Calculated properties

Chlorine on the tellurium site in trigonal ordered PtS0.5SeTe0.5 in P3m1, trigonal (25% Cl) was studied in r2SCAN+D3(BJ), where its density of states within about 0.4 eV of the Fermi energy equals 0.257 states/eV per atom. monoclinic ordered W0.5Mo0.5Se0.75Te1.25 in Pm, monoclinic was studied in vdW-DF, where its density of states within about 0.4 eV of the Fermi energy equals 0.292 states/eV per atom.